Simulation summary

r2SCAN on HSE06 geometries gives an iron substitutional on hafnium in baddeleyite-type HfO2 (charge +2, spin 3, about C1 symmetry, nucleus: O with 3 Hf at 2.14 to 2.21 Å, 2.91 Å from the atom with the most spin) (remark: a lower, rearranged state exists) an eQV_zz/h at the ¹⁷O nucleus of -10.9 MHz and a net unpaired spin inside the atomic Voronoi polyhedron of 0.683 electrons. HSE06 ΔSCF predicts that an O atom (bonded to 1 H at 1.01 Å, 1 Ga at 1.90 Å and 1 In at 2.17 Å; bonded to the added H; 6.8 Å into the amorphous InGaZnO4 from the interface) at an O vacancy with added H (charge +3; 6.3 Å into the amorphous InGaZnO4 from the interface) in a stack of amorphous SiO2 on an amorphous InGaZnO4 substrate (remark: atoms' shifts narrowly missed their lab check; one small model of the interface; includes a wider rearrangement of the stack; atoms move off their sites; the passivant doesn't stay bonded at the defect) has an O 1s binding energy shift with respect to the same atom without the defect of 2.74 eV. ωB97X-D3(BJ) gives the metathesis reaction CuCl + SiH(CH3)3 → CuH + SiCl(CH3)3 in the gas phase a distance between the Cu and Cl atoms of the reacting bond in the first reactant of 2.08 angstrom, a first-reactant Mayer bond order for the Cu–Cl bond that undergoes reaction of 0.94, a Hirshfeld partial charge on the Cu atom of the first reactant of 0.42 e, a length of the silicon–hydrogen bond that reacts in the second reactant of 1.49 angstrom, a Si-H Mayer BO (reacting bond, reactant 2) of 0.94 and a Hirshfeld charge on Si in the second reactant of 0.36 e. HSE06 on r2SCAN geometries gives an O atom (bonded to 3 In and 1 Ga; 3.21 Å from the defect) at interstitial H (charge +1; as a hydroxyl; nearest metals In at 2.5 Å, In at 2.6 Å, In at 2.8 Å, In at 2.9 Å and In at 2.9 Å) in amorphous phase of In-Ga-Zn-O with 10:1:1 cation stoichiometry (remark: such values missed their lab check; a learned potential made the glass; the structure isn't a minimum in HSE06; includes a lasting rearrangement of the glass) a C_Q (e²qQ/h) of ¹⁷O of 1.58 MHz. r2SCAN+rVV10 predicts that 3-hexyne adsorbed on amorphous SiO2 with 4.1 Si-CH3 per nm² (coverage 0.69 per nm², reacted: C7H13 (with CH3 from the surface, on Si)) (remark: not checked against measurements; one small patch, and a learned potential made the glass; other products may be lower) has an adsorption energy with surface reaction, referenced to the gas-phase molecule (exothermic negative) of -1.58 eV. LAK + Boltzmann transport with a constant relaxation time gives hcp Zn (r2SCAN structure) (remark: the same calculation in r2SCAN missed its lab check on Hall coefficients for a constant mean free path; a component's sign depends on the scattering that is assumed) an ordinary RH at 295 K (H ∥ a, low-field limit, negative if electron-like) of -0.603 ×10⁻¹⁰ m³/C, a normal Hall coefficient at 295 K in a weak magnetic field parallel to c (negative for n-type conduction) of 2.56 ×10⁻¹⁰ m³/C and an ordinary ⟨RH⟩ (295 K, B → 0, orientation average) of 0.451 ×10⁻¹⁰ m³/C. r2SCAN+rVV10 predicts that a Pca2_1 Hf0.5Zr0.5O2 (010) slab in vacuum (6 cation layers) (polar axis c, Hf and Zr in alternate planes, with 2 × (O replaced by NH) on each face per 27 Å² cell) (remark: not checked against measurements) has an in-plane surface stress τ in the direction of the 5.06 Å cell vector (positive in tension) of -5.66 N/m, a surface stress perpendicular to the 5.06 Å cell edge (tensile positive) of -0.75 N/m and an abs. shear surface stress (along the 5.06 Å cell axis) of 0.86 N/m. optB88-vdW//rev-vdW-DF2 gives the reaction Ti(CH3)Cl2* → TiCl2* + CH3* on Al-terminated γ-TiAl(110) (remark: the same calculation in rev-vdW-DF2 missed its lab check; the saddle has no imaginary mode on a rigid slab; the saddle is mainly another motion than the bond's breaking) an activation energy from the adsorbed reactant of 0.66 eV. transition-state theory on r2SCAN+rVV10 gives (1,3-cyclohexadiene)(p-cymene)ruthenium adsorbed on β-Si3N4(0001) with 6.0 OH and 6.0 NH per nm² (1.50 nm² cell, gas at 10 Pa) (remark: not checked against measurements; the slab has a lower form) a log10 of the equilibrium fractional coverage by the intact molecule at 250 °C, ignoring reactions of -7.2. DFT-LDA gives Mg-doped tetragonal (P42/nmc) HfO2 with Mg on 3.12% of cation sites and compensating vacancies on 1.56% of O sites (clamped to the polar phase's (111) plane at -3% biaxial strain, in its own lowest orientation, one quasi-random Hf31MgO63 cell) (remark: not checked against measurements; the tetragonal cell is distorted, and is tetragonal only on average) an average high-frequency dielectric constant ε∞ of 4.93. ωB97M-V//ωB97X-D3(BJ) predicts that the separation of gas-phase Co(OH) into neutral Co and OH fragments (remark: not checked against measurements; spin-contaminated) has a ΔE_diss(0 K) of 3.76 eV. rev-vdW-DF2 predicts that surface-bound Al(CH3CH(CH2)CH3)Cl2 on Al3Sc (111), Al/Sc-terminated has an adsorption-induced change in zero-point energy of -0.01 eV, a Bader charge on the adsorbate (net) of -0.98 e, a ΔWF on adsorption, 1.16 nm² per adsorbate of -0.08 eV and a highest harmonic wavenumber of the adsorbate of 3004 1/cm. r2SCAN on r2SCAN+rVV10 geometries gives a Cl atom (bonded to Ti of the surface) of reacted TaCl5 (split into Cl4Ta (on Si and Ti) and Cl (on Ti)) on clean (001)-oriented C54 TiSi2 surface (coverage 0.64 per nm²) (remark: the thin slab distorts; the surface is metastable, as it has a lower form; other products may be lower) an initial-state Bader charge of Cl (no core hole) of -0.63 e, a net Bader charge of the core-ionized chlorine atom, core-hole charge included of -0.01 e and a screening electrons gained by the adsorbate with the core hole (Bader count, which overstates charge transfer) of 0.45. RPBE predicts that a C dangling bond with three Si back bonds near the interface of SiO2 on 4H-SiC{0001} polar faces (0.8 Å into the 4H-SiC from interface 2, the C face, (000-1), of 4H-SiC against SiO2, total charge 0, reaction: C-H + HF → C-F + H2) (remark: one path at one site in one model; not checked against measurements) has an EIS − [E(neutral passivated site) + E(HF, gas)] of 0.28 eV, a transition-state energy ETS referenced to the isolated neutral passivated dangling bond and HF(g) of 5.60 eV, an energy of the final configuration relative to an isolated uncharged passivated centre and one HF molecule in vacuum of 2.50 eV and a reaction energy at infinite separation of reactants and products of 2.12 eV. transition-state theory on r2SCAN+rVV10 gives MoCl5 adsorbed on a full inhibitor layer of benzotriazole (bound by benzotriazole → C6H4N3* + ½ H2; 5.0 per nm²) on clean TiN(100) surface (1.78 nm² cell) (remark: not checked against measurements; its electronic state is in doubt; the adsorbed precursor is ionized, so this holds only at about one per cell; with estimated vibrations) an activation energy of non-dissociative desorption at 400 °C (Arrhenius) of 1.10 eV, a log10 of the desorption prefactor of the molecularly adsorbed species in s⁻¹ at 400 °C of 16.8, a lg(k_des/s⁻¹), molecular desorption, T = 250 °C of 6.2, a lg(k_des/s⁻¹), molecular desorption, T = 400 °C of 8.6 and a lg(k_des/s⁻¹), molecular desorption, T = 550 °C of 10.1. transition-state theory on r2SCAN+rVV10 predicts that the reaction [C4H9S]* + Mo(PhEt)2 → [C4H9S]Mo(PhEt)* + PhEt (Mo(PhEt)2 = bis(ethylbenzene)molybdenum) at a full inhibitor layer of butanethiol (bound by BuSH → C4H9S* + ½ H2; 5.9 per nm²), less one molecule per cell, on Mo(110) (clean surface) (1.54 nm² cell, gas at 10 Pa) (remark: not checked against measurements; a structure isn't fully relaxed; from a constrained structure, not a true saddle; its electronic state is in doubt; the final products' energy is unknown; with estimated vibrations) has a log10 of the net turnover frequency in s⁻¹ at 150 °C, neglecting competing reactions of -58.3, a log10 of the net turnover frequency in s⁻¹ at 250 °C, neglecting competing reactions of -47.6 and a log10 of the net turnover frequency in s⁻¹ at 350 °C, neglecting competing reactions of -40.3.